Simulation summary

## 29In$_{2}$O$_{3}$-49SnO$_{2}$-21.9SiO$_{2}$ glass (mol%)
r2SCAN+rVV10 results
remark: a learned potential made the glass
mass per unit volume: 6.069 g cm⁻³
Young's modulus: 105 GPa
average cation coordination: 5.39
average distance between bonded atoms: 2.056 Å
ΔE$_{f}$: -1.98 eV per atom

## P$_{12}$Se$_{88}$ glass
r2SCAN with HSE06's shift results
remark: a learned potential made the glass
refractive index n at λ = 1550 nm: 2.663

## 61.1SnO$_{2}$·20.8Ga$_{2}$O$_{3}$·18.1In$_{2}$O$_{3}$ glass
r2SCAN+rVV10 results
remark: a learned potential made the glass
mass per unit volume: 6.359 g cm⁻³
Young's modulus: 121 GPa
average cation coordination: 5.49
average distance between bonded atoms: 2.051 Å
ΔE$_{f}$: -1.83 eV per atom

## amorphous C46H37Si17 at 1.843 g/cm³
r2SCAN+rVV10 results
remark: a learned potential made the glass
Young's modulus: 89.9 GPa
average distance between bonded atoms: 1.761 Å
ΔE$_{f}$: 0.143 eV per atom
mean normal stress (positive in compression): 1.7 GPa

## Si$_{60}$H$_{40}$ glass (2.001 g/cm3)
r2SCAN with HSE06's shift results
remark: a learned potential made the glass; this method failed a lab check: refractive index
refractive index n at λ = 633 nm: 3.222

## Si$_{30}$Se$_{40}$S$_{30}$ glass
r2SCAN with HSE06's shift results
remark: a learned potential made the glass
refractive index n at λ = 1550 nm: 2.034

## Ge$_{32}$As$_{18}$Sb$_{10}$Te$_{40}$ glass
r2SCAN+D3 results
remark: a learned potential made the glass
formation energy E$_{f}$: 0.0582 eV per atom

## amorphous As47Ge11.5Se29.5Te12
HSE06 hybrid DFT results
remark: a learned potential made the glass
calculated band gap E$_{g}$ excluding band-tail states: 1.77 eV